Calculated properties

r2SCAN meta-GGA run on Rb2CuHgF6 [I4/mmm] finished: V/N = 16.3 Å3/atom
r2SCAN meta-GGA run on TiNbPd [P4/nmm] finished: V/N = 16.4 Å3/atom